First-principles data

formula, symmetry, theory, result
Na2 O1 S2 Ti1, "P21/c, #14", DFT (r2SCAN), electron effective mass along a direction 6° from [001] 4.1 m0; electron effective mass along the b axis 11 m0; electron effective mass m* along a direction tilted 6° from the reciprocal axis a* 12 m0
CoNb2O6, P42/mnm, r2SCAN+U, in-plane (ab) electron effective mass 4.8 m0; electron m* (∥ c) 1.1 m0